Simulation summary

We ran hybrid DFT (HSE06) on the SiO$_2$/4H-SiC(1-100) interface with one nearby C atom replaced by Si (0.2 Å into the amorphous SiO2 from interface 1, at a site bonded to 1 O + 3 Si) (remark: one site in one model; one charge is only metastable; this method missed its lab check) and found that its vertical level above valence band of 4H-SiC (charge -1 to 0) is 2.88 eV, its relaxation energy after the vertical transition (charge -1 to 0) is 0.76 eV and its mass-weighted displacement ΔQ between the charge states (0/-1) is 2.7 amu^½ Å.